Calculated properties

PBE+D3(BJ) predicts that AlAs₃Ga₂ (Cm, #8) (ordered Cm structure with 44% unlike-atom pairs) (remark: doubtful: it includes the strain energy of another functional's geometry) has an energy relative to the Cm order with 50% unlike pairs of -0.336 meV/atom.
revPBE predicts that Al₂InSb₃ (Cm, #8) (remark: doubtful: it includes the strain energy of another functional's geometry) has an energy relative to the Cm order with 50% unlike pairs of 7.562 meV/atom.
MACE-MPA-0+D3(BJ) (machine-learned potential) gives S₅Se₃W₄ (Cm, #8) (ordered Cm structure with 35% unlike-atom pairs) an energy relative to the Cm order with 50% unlike pairs of 1.331 meV/atom.
PBE+D3(BJ) predicts that SSeSn (C2/m, #12) has an energy relative to the Cm order with 50% unlike pairs of -3.323 meV/atom.
GFN1-xTB (tight binding) predicts that Ge₈Si₅Sn₃ (Cm, #8) (ordered Cm structure with 29% unlike-atom pairs) has an energy relative to the Cm order with 50% unlike pairs of 20.13 meV/atom.
r²SCAN gives AsNb₃P₂ (Cm, #8) (ordered Cm structure with 25% unlike-atom pairs) (remark: doubtful: it includes the strain energy of another functional's geometry) an energy relative to the Cm order with 50% unlike pairs of -3.057 meV/atom.
GGA-PBEsol gives As₂In₃Sb (Cm, #8) an energy relative to the Cm order with 50% unlike pairs of 5.342 meV/atom.
GGA-PBEsol predicts that Ga₂InN₃ (P3m1, #156) has an energy relative to the Cm order with 50% unlike pairs of 25.35 meV/atom.